gaseous CoMe2, name: dimethylcobalt by PBE0-D3(BJ)//ωB97X-D3(BJ) => doublet–quartet electronic energy gap (E_D − E_Q) 0.62 eV
homogeneous gas reaction MoO2F2 + HCl → MoO(OH)ClF2 (addition route) by r2SCAN-D4//ωB97X-D3(BJ) (remark: not checked against measurements; part of the path wasn't followed, so the barrier may be higher) => enthalpy of activation at 298 K (singlet pathway, from separated reactants) 32.6 kJ mol⁻¹
diamond (carbon), substitutional mercury impurity, net spin 3 μB at charge +1 and 2 μB at charge 0 by DD-r2SCAN (remark: the spin is unsure; such values missed their lab check) => lattice relaxation energy in charge state +1, starting from the relaxed structure of charge state 0 0.15 eV, S (q = +1, from the q = 0 geometry) 3.8, effective phonon frequency ħΩ for charge state +1 in the +1/0 configuration coordinate diagram 39 meV, lattice relaxation energy in charge state 0, starting from the relaxed structure of charge state +1 0.15 eV, S (q = 0, from the q = +1 geometry) 3.8, effective phonon frequency ħΩ for charge state 0 in the +1/0 configuration coordinate diagram 39 meV
aqueous Si-O scission with HCl as the etching species (Si(OH)F2-OSiH3 cluster for SiO2), 3 further explicit waters, etchant at 1 mol/L, its parts already together, associative path by B3LYP-D4/C-PCM (remark: this method missed its lab check) => increase in Gibbs energy at 25 °C across the pair of points setting the barrier in ωB97M-V 92.5 kJ mol⁻¹
amorphous indium gallium zinc oxide with an atomic ratio of In:Ga:Zn = 1:2:1, O atom (bonded to 2 In and 1 Ga; 2.57 Å from the defect) at an O vacancy holding two H (charge 0; as two H on metals; the missing O was bonded to 1 In, 2 Ga and 1 Zn; nearest metals Ga at 1.8 Å, Ga at 2.1 Å, In at 2.1 Å, Zn at 2.6 Å and Zn at 3.6 Å) by DFT-r2SCAN (remark: such values missed their lab check; a learned potential made the glass) => ¹⁷O quadrupole coupling C_Q (eQV_zz/h) 5.11 MHz, quadrupolar asymmetry 0.51
F-terminated bixbyite In2O3(111) (fluorinated, 3.4 bridging F nm⁻²) with an additional 1.1 HF nm⁻² adsorbed, removal of one surface atom as InF3(g), 1.78 nm² cell by rev-vdW-DF2//r2SCAN+rVV10 (remark: not checked against measurements; a rebuilt layer, which a real surface needn't reach; an upper bound) => minimum removal energy over the sites sampled, any ligands coming from the surface 4.96 eV
(2×2)-O/Ru(0001) (0.25 ML, hcp hollow), N atom (bonded to 2 C and Sn, and to Ru of the surface; one of 2 alike) of intact adsorbed Sn(NMe2)4, coverage 0.99 per nm² by r2SCAN on r2SCAN+rVV10 geometries (remark: at best metastable, as a reacted form is lower; a bond of the surface opens) => Bader atomic charge q(N) in the electronic ground state -1.16 e, Bader atomic charge q(N) in the core-hole final state, hole charge counted -1.17 e, screening electrons gained by the adsorbate with the core hole (Bader count, which overstates charge transfer) 0.74, difference between the highest and lowest initial-state N 1s shifts of like atoms 0.15 eV
antipolar orthorhombic ZrO2 (Pbca) with 3.12% of the cations replaced by La and 1.56% of the anions by F, stress-free, one quasi-random Zr31LaO63F cell by r2SCAN+rVV10 (remark: not checked against measurements) => theoretical band gap (counting any defect levels) 4.26 eV
hydrogenated amorphous silicon carbonitride (a-SiCN:H, 39 at.% H, Si36N22C28H54 cell), reaction Si-H + HBr → Si-Br + H2 of one molecule with one Si-H bond, at one 1.5 Å bond picked for a low transition state, with the attacked Si bonded to 1 H, 1 N and 2 C, and the leaving H to 1 Si by r2SCAN on r2SCAN+rVV10 geometries (remark: barely checked against measurements; the glass is a bond-switching model; probably about 0.2 eV too low, to judge by coupled cluster on molecules; the highest of 2 saddles) => barrier height ΔE‡ relative to the infinitely separated molecule and glass 0.63 eV, energy barrier relative to the most stable pre-reaction complex at the bond 0.71 eV
monoclinic HfO2 (P21/c), N on O's site next to Si on Hf's site, charge +2, spin 1/2, on the O site with 3 Hf at a mean 2.08 Å, about C1 symmetry, nucleus: O with 3 Hf at 2.04 to 2.13 Å, 2.66 Å from the atom with the most spin by PBEsol on HSE06 geometries => a_iso(¹⁷O) -2.95 MHz, A_dip(¹⁷O) (A∥ = A_iso + 2A_dip) -2.35 MHz, C_Q(¹⁷O) 0.82 MHz, atomic spin population (Voronoi partitioning) 0.014 electrons
non-crystalline SiO2 with 4.1 surface OH groups per square nanometer, reaction [C2H3O2]* + Ru(dmpd)2 → dmpd* + [C2H3O2]Ru(dmpd) (Ru(dmpd)2 = bis(2,4-dimethylpentadienyl)ruthenium) at a full inhibitor layer of acetic acid (bound by AcOH + OH* → C2H3O2* + H2O; 3.4 per nm²), less one molecule per cell,, 1.45 nm² cell, gas at 10 Pa by transition-state theory on HSE06-D3(BJ)//r2SCAN+rVV10 (remark: not checked against measurements; a higher saddle may lie on the way; a lower path may exist; a spectator ligand has slipped on or left its metal; from a constrained structure, not a true saddle; one patch of a glass that a learned potential made; the slab has a lower form; with estimated vibrations) => log10 of the site-normalized net reaction rate in s⁻¹ at 150 °C, with competing channels neglected -43.9, log10 of the site-normalized net reaction rate in s⁻¹ at 250 °C, with competing channels neglected -35.8, log10 of the site-normalized net reaction rate in s⁻¹ at 350 °C, with competing channels neglected -30.3
InGaZnO4 (P2/m), interstitial Na, with its cations ordered, in the lowest form on its migration path by DFT-PBEsol (remark: a rival form or path lies close; not checked against measurements) => charge-state +1 relaxation volume, Fermi level pinned to the valence band edge 10.7 Å³, relaxation volume at charge +1, Fermi level at the bottom of the conduction band 14.1 Å³